Calculations on a freestanding 1.3 nm (0001) film of TaN in P-6m2, #187 (9 atomic layers, Ta-terminated on both sides, ordered Cl adlayer of 6.7 atoms/nm² on the top surface) with RPBE on rescaled r2SCAN geometries (remark: this method missed its lab check on elements' work functions) yield a (Φ_top + Φ_bottom)/2 of 4.46 eV.
With r²SCAN, we obtain for a freestanding 1.24 nm (111) film of TiSi2 in Fddd, #70 (a the shortest and c the longest lattice parameter, 20-atomic-layer film, Si-terminated top and bottom by a cut 0.28 Å above the next Si layer, Cl coverage of 4.4 atoms/nm² as an ordered layer on the top face) (remark: this method missed its lab check on elements' work functions) a (Φ_top + Φ_bottom)/2 of 4.95 eV.
Calculations on tungsten (110) surface, bare before adsorption, with 10.6 × 10¹⁴ S atoms/cm² adsorbed (in-plane supercell area: 0.85 nm2) with rev-vdW-DF2//r2SCAN+rVV10 (remark: r2SCAN+rVV10 missed its lab check on level shifts) yield an electron work function of 5.11 eV and a ΔΦ relative to the unmodified surface of 0.11 eV.
Calculations on an adlayer of dmap on Al/Cu-terminated θ-CuAl2(101) (1.88 nm² cell, dmap: 1-dimethylamino-2-propoxide) with rev-vdW-DF2 yield a surface work function at 0.5 adsorbates/nm² of 3.68 eV, an average Bader charge per adsorbate at a coverage of 0.5 nm⁻² of -0.98 e, a surface work function at 1.1 adsorbates/nm² of 2.98 eV, an average Bader charge per adsorbate at a coverage of 1.1 nm⁻² of -1.03 e, a surface work function at 1.6 adsorbates/nm² of 2.48 eV and an average Bader charge per adsorbate at a coverage of 1.6 nm⁻² of -1.05 e.
With r2SCAN on rescaled PBEsol geometries, we obtain for a freestanding 1 nm (111) film of Ni in Fm-3m, #225 (5-atomic-layer-thick film) (remark: this method missed its lab check on elements' work functions) a Φ of 4.85 eV.
With rev-vdW-DF2, we obtain for an adlayer of Me-amd on Al/Cu-terminated η2-CuAl(001) (axes b < c < a) (1.48 nm² cell, Me-amd: N,N'-dimethylacetamidinate) (remark: the surface itself rearranges; at best metastable in rev-vdW-DF2; a forced packing, past saturation; may be far too high, as forms that rebuild the surface were set aside) a surface work function at 4.7 adsorbates/nm² of 2.74 eV and an average Bader charge per adsorbate at a coverage of 4.7 nm⁻² of -0.87 e.
With RPBE on rescaled r2SCAN geometries, we obtain for a freestanding 0.42 nm (110) film of OsAl in Pm-3m, #221 (2-atomic-layer-thick film) (remark: this method missed its lab check on elements' work functions) a Φ of 4.56 eV.
Calculations on initially bare ZrN(100), after adsorbing 14.3 O per nm² (0.84 nm² cell) with r2SCAN+rVV10 (remark: a rebuilt layer, which a real surface needn't reach; the slab may be too thin) yield an electron work function of 5.84 eV and a ΔΦ relative to the unmodified surface of 3.55 eV.
With r²SCAN, we obtain for a free-standing 0.97 nm diameter [0001] nanowire of Pt2Al3 in P-3m1 (24 atoms per repeat, as Al14Pt10) (remark: this method missed its lab check on elements' work functions) a Φ of 4.67 eV.
Calculations on F/HfN(100) with 2.5 F atoms nm⁻² adsorbed on the originally clean surface (in-plane supercell area: 0.81 nm2) with r2SCAN+rVV10 yield an electron work function of 3.68 eV and a ΔΦ relative to the unmodified surface of 1.23 eV.
Calculations on an adlayer of CH3O on Co/Si-terminated CoSi2(110) (1.21 nm² cell) with rev-vdW-DF2 (remark: the surface itself rearranges; at best metastable in rev-vdW-DF2; lies above a mixture of thinner and denser layers in rev-vdW-DF2; may be far too high, as forms that rebuild the surface were set aside) yield a surface work function at 12.4 adsorbates/nm² of 2.48 eV and an average Bader charge per adsorbate at a coverage of 12.4 nm⁻² of -0.81 e.
With r²SCAN, we obtain for a freestanding 0.92-nm-diameter nanowire oriented along the [100] direction of HfSi2 in Cmcm, #63 (15 atoms per unit cell, composition Hf5Si10) (remark: this method missed its lab check on elements' work functions; partly reconstructed from the ideal cut; magnetic here, unlike the bulk, perhaps spuriously) a Φ of 3.94 eV.
Calculations on a free-standing 0.78 nm thick (101) film of Ta2Si in I4/mcm (12 atomic layers, both faces Ta-terminated and cut 0.34 Å above the next Si layer) with PBEsol on rescaled r2SCAN geometries (remark: this method missed its lab check on elements' work functions) yield a Φ of 4.13 eV.
Calculations on a free-standing 1.11 nm thick (001) film of NiSi in Pnma (16 atomic layers, both faces Si-terminated and cut 0.59 Å above the next Ni layer, with 5.9 H atoms/nm² adsorbed in an ordered layer on the top face) with RPBE on rescaled r2SCAN geometries (remark: this method missed its lab check on elements' work functions) yield a (Φ_top + Φ_bottom)/2 of 4.51 eV.
With r2SCAN on rescaled PBEsol geometries, we obtain for a freestanding 3 nm (111) film of Co in Fm-3m, #225 (15-atomic-layer-thick film) (remark: this method missed its lab check on elements' work functions) a Φ of 5.08 eV.
Calculations on one Zr atom on free-standing monolayer 1H-TaS2 with O in place of one S of the upper face (where it lands from above, in a periodic sheet of 48 atoms) with rev-vdW-DF2 yield an electron work function at the surface on the atom's side of 5.14 eV.
Calculations on Rh(100) slab with an AlCl adsorbate layer (periodic surface cell of 1.16 square nanometres) with rev-vdW-DF2 (remark: the surface itself rearranges) yield a surface work function at 12.9 adsorbates/nm² of 5.50 eV and an average Bader charge per adsorbate at a coverage of 12.9 nm⁻² of 1.23 e.
Calculations on a freestanding 1.25-nm-diameter nanowire oriented along the [0001] direction of Pd2Al3 in P-3m1, #164 (40 atoms per unit cell, composition Al24Pd16) with RPBE on rescaled r2SCAN geometries (remark: this method missed its lab check on elements' work functions) yield a Φ of 4.42 eV.